DFT results

[r²SCAN+rVV10] BaIrAl [P4/nmm]: incompressibility = 29 GPa
[DFT (r2SCAN)] ordered Mg0.2Zn0.8S [Pmn2_1]: mean atomic volume = 19.5 Å3/atom
[DFT (r2SCAN)] CsCo3O6 [Cmcm]: formation energy per atom = -1.38 eV atom⁻¹
[DFT (r2SCAN)] LiMgZrTaN4 [C2]: hydrogenic donor binding energy = 5.5 meV, aB* of a hydrogen-like donor = 29.2 Å, static relative permittivity εr screening a point charge = 43.3
[DFT (r2SCAN)] CrZr31O15N33 [P1], neutral missing N atom (v(N)), N-rich limit: ΔEf = 0.68 eV
[DFT (r2SCAN)] K8Sr8BiV7O32 [P1], element: O: E_f(V_O) at the surface = -0.01 eV
[DFT (r2SCAN)] Sr3SbBr3 [Pm-3m]: density = 3.90 g/cm^3, formation energy with respect to competing phases = -6 meV/atom, E_coh = 3.74 eV atom⁻¹
[r²SCAN+rVV10] Zn3Be6SeS8 [Imm2]: density = 3.34 g/cm^3, E_coh = 4.19 eV atom⁻¹
[r²SCAN+rVV10] LiP3 [Cmcm]: incompressibility = 43 GPa
[DFT (r2SCAN)] copper metavanadate [P2_1/c], (11-1) facet (remark: perhaps lowered by a distortion): surface energy per unit area = 0.66 J/m2
[DFT (r2SCAN)] BaMgO2 [P3_121], (10-10) facet, another cut of the same face: surface energy per unit area = 1.12 J/m2
[r²SCANh] La8Ti7IrNb7MoO48 [P1]: mean atomic volume = 12.5 Å3/atom